Computed values

When Na(Al) in ordered Ga0.875Al0.125As (space group F-43m, cubic) (alloy with an ordered atomic arrangement) is calculated with DD-RSH-CAM, the shortest Na–As bond length, q = 0 is 2.65 angstrom, the off-center displacement of Na (charge state 0) is 0.45 angstrom, the shortest Na–As bond length, q = -1 is 2.61 angstrom, the off-center displacement of Na (charge state -1) is 0.46 angstrom, the shortest Na–As bond length, q = -2 is 2.57 angstrom and the off-center displacement of Na (charge state -2) is 0.05 angstrom.

When Na(Ga) in luzonite-type Ga0.75Al0.25As (alloy with an ordered atomic arrangement) is calculated with HSE, the shortest Na–As bond length, q = 0 is 2.71 angstrom, the off-center displacement of Na (charge state 0) is 0.42 angstrom, the shortest Na–As bond length, q = -1 is 2.65 angstrom, the off-center displacement of Na (charge state -1) is 0.37 angstrom, the shortest Na–As bond length, q = -2 is 2.62 angstrom and the off-center displacement of Na (charge state -2) is 0.03 angstrom.